Computed values

Compound & Symmetry & Functional & Remark & Mean electron mass [electron masses] \\
\hline
RbLiH2Br4 & I222, #23 & TASK & doubtful & 2.35 \\
Ca4Po3Te & Pm-3m, #221 & DFT (PBEsol) & - & 0.33 \\
Co3IrSb4P4 & P1, #1 & DFT (r2SCAN) & doubtful: the gap is so narrow that the bands may be inverted & 0.47 \\
ZnSbI & Cmcm & DFT (LDA) & - & 0.12 \\